## cesium magnesium tin sulfide Cs2MgSnS4 (space group I-42m)
WC results
conduction-band effective mass: 0.40 m₀

## yttrium scandium antimonide Y4ScSb5 (space group I4/m)
MACE-MPA-0 (machine-learned potential) results
incompressibility: 59 GPa

## RuVMo2N2 (space group Amm2)
r2SCAN results
crystal density: 8.806 g/cm3
mean nearest-neighbour distance: 1.979 Å
lattice constant a: 2.853 Å
unit cell dimension b: 7.269 Å
length of lattice vector c: 6.763 Å
Ru-site bond length averaged over the 3 nearest neighbours: 2.048 Å

## Ti5Te6Se2 (space group C2/m), at the lattice parameters of Hf5Te6Se2
PBEsol results
mean nearest-neighbour distance: 2.654 Å
mean first-shell distance at the Ti site: 2.838 Å